Computed values

Fe8GaC4 [I4/m] | PBEsol | magnetic moment 0.8 μB/atom
Mn3Ge [P63/mmc], at 4 GPa | PBEsol | magnetic moment 1.1 μB/atom; vs observed: Mn3Ge (D0_22, I4/mmm) at ambient pressure: saturation moment per atom 0.23 μB (298 K, composition Mn3.4Ge)
CoPd3Pt3 [R3m], spins alternating (0001) planes | PBEsol | magnetic moment 0.0 μB/atom
VSnPt2S8 [P3m1] | rev-vdW-DF2 | magnetic moment 0.1 μB/atom
CuAl2O4 [Fd-3m], +1% uniaxial strain along [001], other dimensions held | PBEsol | magnetic moment 0.1 μB/atom
MnNiF6 [R-3] | sX-LDA | magnetic moment 0.6 μB/atom; vs observed: saturation moment per atom 0.569 μB (LiSbF6 type, 4.2 K, magnetization vs 1/H)
Fe4Pt3Ni2 [C2/m], on the lattice of Fe4Pt3Pd2 | PBEsol | magnetic moment 1.6 μB/atom
K2NiCl5 [I4mm], on the lattice of Rb2NiCl5 | PBEsol | magnetic moment 0.1 μB/atom
NiMoF6 [R-3], +1.2% uniaxial strain along [0001] | PBEsol | magnetic moment 0.0 μB/atom
MnAu4Mg3 [I4/mmm], +1.5% biaxial strain in the (001) plane | r²SCAN | magnetic moment 0.5 μB/atom
Ni5Ag3 [Fmmm] | LDA | magnetic moment 0.3 μB/atom
Co2Rh5Pt [I4/mmm] | PBEsol | magnetic moment 0.7 μB/atom
UGa2 [P6/mmm] | BEEF-vdW (remark: doubtful: the cell's symmetry or starting geometry may have kept it from a lower structure) | magnetic moment 0.9 μB/atom; vs observed: saturation moment per atom 0.903 μB (AlB2 type, magnetization)
MnFePd2Ni4 [P4/mmm], +1% biaxial strain in the (001) plane | optB88-vdW | magnetic moment 1.2 μB/atom
Y2MnZrS6 [R3], spins parallel | LDA | magnetic moment 0.5 μB/atom
NdS3 [Cmcm], at 1 GPa | rev-vdW-DF2 | magnetic moment 0.7 μB/atom